According to PBEsol, Ag substituting for Ti at the (113) twin boundary in C54 TiSi2 (one solute atom per 0.72 nm², with a the shortest axis and c the longest) (remark: not checked against measurements; may depend strongly on the coverage; the fracture surfaces are metastable) has a Rice-Wang change in the work of separation per solute atom (negative if embrittling) (solute at its most stable site on either fracture surface) of -1.08 eV.
According to r2SCAN, B substituting for Si at the coincidence interface of B20 CoSi(001) with N-terminated TiN(111) (one solute atom per 1.15 nm², matched at 6:15 surface cells, rotated by 0°, TiN strained by 1.5% and -2.4%) (remark: this method missed its lab check; an idealized interface, with no sites tried inside the TiN; r2SCAN probably overstates its magnetism; may not be fully relaxed; the host has moments that may be an artifact; the interface was relaxed in a higher electronic state) has a Rice-Wang change in the work of separation per solute atom (negative if embrittling) (solute on the CoSi fracture surface) of 0.59 eV and a change in the work of separation per area (solute on the CoSi fracture surface) of 0.08 J/m².
At the PBEsol level, Rh at the Σ3 (111)[1-10] symmetric tilt grain boundary in fcc Cu (one solute atom per 0.66 nm²) (remark: only its sign in r2SCAN was checked against measurements) shows a Rice-Wang change in the work of separation per solute atom (negative if embrittling) (solute at its most stable site on either fracture surface) of 0.07 eV.
At the RPBE level, Cr at the (11-24)[1-100] symmetric tilt grain boundary in hcp Ru (one solute atom per 0.65 nm²) (remark: only its sign in r2SCAN was checked against measurements) shows a Rice-Wang change in the work of separation per solute atom (negative if embrittling) (solute at its most stable site on either fracture surface) of 0.02 eV.
According to r2SCAN, interstitial nitrogen (N) at the metastable coincident interface between Ta-terminated WC-type TaN(0001) and Al-terminated θ-CuAl₂(001) (one solute atom per 1.08 nm², matched at 3:15 surface cells, rotated by 15°, TaN strained by 0.1% and -3.7%) (remark: this method missed its lab check; an idealized interface, with no sites tried inside the TaN; the clean interface may be only metastable; it's nearly two separate defects in one place; may depend strongly on the coverage; the host has moments that may be an artifact; the conductor would break within itself first; the fracture surfaces are metastable) has a Rice-Wang change in the work of separation per solute atom (negative if embrittling) (solute on the TaN fracture surface) of -0.77 eV and a change in the work of separation per area (solute on the TaN fracture surface) of -0.11 J/m².
According to RPBE, As at the coincidence interface of Mo(001) with TiN(001) (one solute atom per 0.79 nm², matched at 8:9 surface cells, rotated by 45°, TiN strained by -0.7% and -0.7%) (remark: the same calculation in r2SCAN missed its lab check; an idealized interface, with no sites tried inside the TiN) has a Rice-Wang change in the work of separation per solute atom (negative if embrittling) (solute on the Mo fracture surface) of -1.40 eV.
According to RPBE, Zn at the coincidence interface of Ru(0001) with O-terminated α-quartz SiO2(0001) (one solute atom per 0.82 nm², matched at 13:4 surface cells, rotated by 13.9°, SiO2 strained by -0.9% and -0.9%) (remark: the same calculation in r2SCAN missed its lab check; an idealized interface, with no sites tried inside the SiO2; may depend strongly on the coverage; the fracture surfaces are metastable; the bare oxygen-rich face may have a lower form) has a Rice-Wang change in the work of separation per solute atom (negative if embrittling) (solute on the Ru fracture surface) of -0.62 eV.
According to r2SCAN, Au at the Σ3 (110) twist grain boundary in bcc Mo (one solute atom per 0.84 nm²) (remark: only its sign was checked against measurements) has a Rice-Wang change in the work of separation per solute atom (negative if embrittling) (solute at its most stable site on either fracture surface) of -1.28 eV and a change in the work of separation per area (solute at its most stable site on either fracture surface) of -0.24 J/m².
According to RPBE, Ru at the coincidence interface of Rh(111) with bcc Ta(110) (one solute atom per 0.75 nm², matched at 6:5 surface cells, rotated by 19.5°, Ta strained by -0.4% and -2.4%) (remark: the same calculation in r2SCAN missed its lab check; an idealized interface, with no sites tried inside the Ta; the conductor would break within itself first) has a Rice-Wang change in the work of separation per solute atom (negative if embrittling) (solute on the Ta fracture surface) of -0.41 eV.
According to RPBE, MnP-type NiSi with Co substituted on Ni sites at the (101) twin boundary (one solute atom per 1.01 nm²) (remark: not checked against measurements; the fracture surfaces are metastable) has a Rice-Wang change in the work of separation per solute atom (negative if embrittling) (solute at its most stable site on either fracture surface) of -0.05 eV.
At the r2SCAN level, Al at the Σ9 (114)[1-10] symmetric tilt grain boundary in bcc W (one solute atom per 0.85 nm²) (remark: only its sign was checked against measurements) shows a Rice-Wang change in the work of separation per solute atom (negative if embrittling) (solute left where the cleavage finds it) of -1.15 eV and a change in the work of separation per area (solute left where the cleavage finds it) of -0.22 J/m².
At the RPBE level, Hf at the coincidence interface of Mo(110) with β-Si3N4(0001) (one solute atom per 1.05 nm², matched at 15:2 surface cells, rotated by 19.5°, Si3N4 strained by 3.6% and 1.5%) (remark: the same calculation in r2SCAN missed its lab check; an idealized interface, with no sites tried inside the Si3N4; the fracture surfaces are metastable; the parted face has a broken bond, near which the guest sits; includes a transfer of charge that parted faces wouldn't have) shows a Rice-Wang change in the work of separation per solute atom (negative if embrittling) (solute on the Si3N4 fracture surface) of -1.54 eV.
At the RPBE level, Cu-for-Si substitution at the Si-terminated CoSi₂(111)/N-terminated TaN(0001) (WC-type) CSL interface (one solute atom per 0.86 nm², matched at 7:12 surface cells, rotated by 10.9°, TaN strained by -2.2% and -2.2%) (remark: the same calculation in r2SCAN missed its lab check; an idealized interface, with no sites tried inside the TaN; a lower structure may exist; the clean interface may be only metastable; the conductor would break within itself first; the fracture surfaces are metastable) shows a Rice-Wang change in the work of separation per solute atom (negative if embrittling) (solute on the CoSi2 fracture surface) of 0.82 eV.
According to RPBE, hafnium at the coincidence-lattice interface of copper (111) with the titanium-terminated (111) face of TiN (one solute atom per 0.66 nm², matched at 4:3 surface cells, rotated by 30°, TiN strained by -2.4% and -2.4%) (remark: the same calculation in r2SCAN missed its lab check; an idealized interface, with no sites tried inside the TiN; the conductor would break within itself first) has a Rice-Wang change in the work of separation per solute atom (negative if embrittling) (solute on the Cu fracture surface) of 0.04 eV.
At the RPBE level, Mn substituting for Mo at the (211) twin boundary in C11b MoSi₂ (one solute atom per 0.85 nm²) (remark: not checked against measurements) shows a Rice-Wang change in the work of separation per solute atom (negative if embrittling) (solute at its most stable site on either fracture surface) of -0.64 eV.
According to r2SCAN, Ag at the Ru(0001)/N-terminated WC-type TaN(0001) coincidence interface (one solute atom per 1.01 nm², matched at 16:13 surface cells, rotated by 13.9°, TaN strained by 2.2% and 2.2%) (remark: this method missed its lab check; an idealized interface, with no sites tried inside the TaN; the fracture surfaces are metastable) has a Rice-Wang change in the work of separation per solute atom (negative if embrittling) (solute on the Ru fracture surface) of -0.91 eV and a change in the work of separation per area (solute on the Ru fracture surface) of -0.14 J/m².